Computed values

tetragonal BaLaTi$_{2}$O$_{6}$ [P4/mmm, #123], substitutional Y impurity at the Ba site, on 1 of 4 sublattice sites
functional: GGA-PBEsol
DOS within ~0.4 eV of E$_{F}$: 0.309 states/eV per atom

tetragonal LaIrSiN [P4/nmm, #129]
functional: GGA-PBEsol
DOS within ~0.4 eV of E$_{F}$: 0.342 states/eV per atom

orthorhombic TiHfCN [Pmm2, #25], substitutional Sn impurity at the Ti site (next to 2 C and 4 N), on 1 of 8 sublattice sites
functional: rev-vdW-DF2
DOS within ~0.4 eV of E$_{F}$: 0.292 states/eV per atom

orthorhombic Ag$_{2}$AuSn [Cmcm, #63]
functional: HSE
DOS within ~0.4 eV of E$_{F}$: 0.227 states/eV per atom

orthorhombic Sr$_{2}$Cu$_{4}$ZnSi$_{3}$ [C222, #21], substitutional As impurity at the Si site (4-fold site), on 1 of 9 sublattice sites
functional: HISS
DOS within ~0.4 eV of E$_{F}$: 0.316 states/eV per atom

tetragonal TiIr$_{2}$Cu [P4/mmm, #123]
functional: r2SCAN+rVV10
DOS within ~0.4 eV of E$_{F}$: 0.705 states/eV per atom

Zr8C4N3O [R-3m], neutral C vacancy (site 2 of 2), 32-atom cell
functional: r²SCAN
DOS within ~0.4 eV of E$_{F}$: 0.279 states/eV per atom

trigonal Ca$_{3}$LaZn$_{8}$ [P3, #143], neutral Zn vacancy (site 1 of 4), supercell size: 36 atoms
functional: HSE
DOS within ~0.4 eV of E$_{F}$: 0.419 states/eV per atom

tetragonal Hf$_{5}$Te$_{4}$ [I4/m, #87], substitutional I impurity at the Te site, on 1 of 12 sublattice sites
functional: optPBE-vdW
DOS within ~0.4 eV of E$_{F}$: 0.573 states/eV per atom

Y2Co3ZnGe4 [C222], Lu substituting for Y, 1 in 6
functional: BEEF-vdW
DOS within ~0.4 eV of E$_{F}$: 0.706 states/eV per atom
near-E$_{F}$ spin polarization: -15.59 %
maximum site-projected spin moment: 0.845 Bohr magnetons

tetragonal CaLaCo$_{4}$P$_{4}$ [P4/mmm, #123]
functional: HISS
DOS within ~0.4 eV of E$_{F}$: 0.330 states/eV per atom
near-E$_{F}$ spin polarization: 4.94 %
maximum site-projected spin moment: 0.967 Bohr magnetons

Magnéli phase Ti$_{6}$O$_{11}$, substitutional Cl impurity at the O site (site 3 of 11), on 1 of 22 sublattice sites
functional: AM05
DOS within ~0.4 eV of E$_{F}$: 0.525 states/eV per atom
near-E$_{F}$ spin polarization: 24.02 %
net spin magnetisation per cell: 2.971 Bohr magnetons
maximum site-projected spin moment: 0.504 Bohr magnetons

Nb5VMo6Si4 [C2]
functional: r2SCAN+D3(BJ)
DOS within ~0.4 eV of E$_{F}$: 0.421 states/eV per atom
V$_{3}$Mo$_{3}$Si$_{2}$–Nb$_{3}$Mo$_{3}$Si$_{2}$ mixing energy (R32 endmembers as reference): 11.61 meV atom⁻¹

orthorhombic Hf$_{2}$Nb$_{2}$CN$_{2}$ [Imm2, #44]
functional: OFR2
DOS within ~0.4 eV of E$_{F}$: 0.415 states/eV per atom

tetragonal Nb$_{3}$Au [P4/mmm, #123], substitutional Cd impurity at the Au site, on 1 of 8 sublattice sites
functional: MS-PBEl
DOS within ~0.4 eV of E$_{F}$: 0.875 states/eV per atom

Zr$_{3}$AlC$_{2}$ MAX phase [P6$_{3}$/mmc, #194], substitutional Pb impurity at the Zr site (6-fold site), on 1 of 18 sublattice sites
functional: HISS
DOS within ~0.4 eV of E$_{F}$: 0.227 states/eV per atom

cubic YbPdCu$_{4}$ [F$\bar{4}$3m, #216], substitutional Pt impurity at the Cu site, on 1 of 16 sublattice sites
functional: MVS
DOS within ~0.4 eV of E$_{F}$: 0.267 states/eV per atom

W3VS4Se4 [P3m1], neutral W vacancy (next to 6 Se), 36-atom cell
functional: r2SCAN+D3(BJ)
DOS within ~0.4 eV of E$_{F}$: 0.303 states/eV per atom
near-E$_{F}$ spin polarization: -11.58 %
net spin magnetisation per cell: 3.009 Bohr magnetons
maximum site-projected spin moment: 0.983 Bohr magnetons

Hf$_{2}$TaSSe$_{5}$, neutral Hf vacancy (next to 2 S and 4 Se) in a sheet, supercell size: 27 atoms
functional: r²SCAN
remark: doubtful
DOS within ~0.4 eV of E$_{F}$: 0.243 states/eV per atom

trigonal TiSnPt$_{2}$Se$_{8}$ [P3m1, #156]
functional: rVV10
DOS within ~0.4 eV of E$_{F}$: 0.305 states/eV per atom

orthorhombic Ba$_{2}$Pt$_{5}$Au$_{5}$ [Pmmm, #47], substitutional Sr impurity at the Ba site (next to 6 Au and 12 Pt), on 1 of 4 sublattice sites
functional: HLE17
DOS within ~0.4 eV of E$_{F}$: 0.319 states/eV per atom

NbMoCoAl9 [P312], Ag substituting for Al (site 3 of 4), 1 in 27
functional: r2SCAN+SOC
DOS within ~0.4 eV of E$_{F}$: 0.621 states/eV per atom

monoclinic Sc$_{4}$AsSb$_{2}$Bi [P2/m, #10], neutral Bi on the Sc site (next to 1 As, 2 Bi and 3 Sb), supercell size: 32 atoms
functional: MVS
DOS within ~0.4 eV of E$_{F}$: 0.149 states/eV per atom

Y2TeS [P63/mmc], N substituting for S, 1 in 8
functional: r²SCAN
DOS within ~0.4 eV of E$_{F}$: 0.297 states/eV per atom